First-principles data

Compound  Case  Functional  Remark  Optical (vertical) defect level for charge -1 → 0, referenced to the valence band edge of Si0.75Ge0.25 [eV]  Relaxation energy after the vertical transition from charge -1 to 0 [eV]  Mass-weighted structural difference between the equilibrium geometries in charge states 0 and -1 [amu^½ Å]
interstitial O near the interface of SiO2 on Si0.75Ge0.25(110) strained to Si  0.3 Å into the Si0.75Ge0.25 from interface 1, bonded to 2 Si at charge 0, bonded to 2 Si at charge -2  HSE06 hybrid DFT  one site in one model; one charge is only metastable; its rebonding leaves an atom further out short of a bond; this method missed its lab check; includes rebonding  0.11  3.85  11.2